Computed values

Q: What does r²SCAN give for a vanadium atom occupying a hafnium lattice site (site 1 of 6) in Hf2CN (Pm) (with 8.33% vanadium)?
A: The a is 5.573 Å, the cell length b is 3.225 Å, the cell parameter along the c axis is 7.868 Å, the average bond length at the dopant site (6 nearest neighbors) is 2.281 Å and the relative change in volume per atom is -1.653 %.